Simulation summary

Crystal, System, Method, Remark, Quadrupole coupling C_Q of ¹¹⁵In [MHz]
low-density amorphous InGaZnO₄ (5.24 g/cm³), "In atom (bonded to 6 O; 3.86 Å from the defect) at an O vacancy (charge 0; the missing O was bonded to 1 In, 2 Ga and 1 Zn; nearest metals Zn at 1.7 Å, Ga at 1.8 Å, Ga at 1.9 Å, In at 2.5 Å and Zn at 3.7 Å)", LAK on r²SCAN geometries, "such values missed their lab check, which had only other elements; a learned potential made the glass", 293